DFT results

clean TiN(100) surface, reaction Ru(acac)2(CO)2 → C12H13O6Ru* + H* (by C-H scission, with the H going to the surface's N; Ru(acac)2(CO)2 = bis(acetylacetonato)dicarbonylruthenium) at a full inhibitor layer of aniline (bound by aniline → C6H6N* + ½ H2; 4.5 per nm²), less one molecule per cell,, 1.78 nm² slab cell, gas phase at 10 Pa
functional: transition-state theory on r2SCAN+rVV10
remark: not checked against measurements; an unconfirmed saddle; with estimated vibrations
base-10 logarithm of the Arrhenius A factor for reaction from the adsorbed precursor state in s⁻¹ at 250 °C: 9.7
log10 of the first-order rate constant for reaction of the adsorbed species, in s⁻¹, at 250 °C: -7.3

clean (110) surface of tungsten, reaction [C6H5N]H* + SiH(NMe2)3 → [C6H5N]SiH(NMe2)2* + HNMe2 (SiH(NMe2)3 = tris(dimethylamino)silane) at a full inhibitor layer of aniline (bound by aniline → C6H6N* + ½ H2; 2.7 per nm²), 1.48 nm² slab cell, gas phase at 10 Pa
functional: transition-state theory on r2SCAN+rVV10
remark: not checked against measurements; with estimated vibrations
base-10 logarithm of the Arrhenius A factor for reaction from the adsorbed precursor state in s⁻¹ at 250 °C: 10.3
log10 of the first-order rate constant for reaction of the adsorbed species, in s⁻¹, at 250 °C: -9.0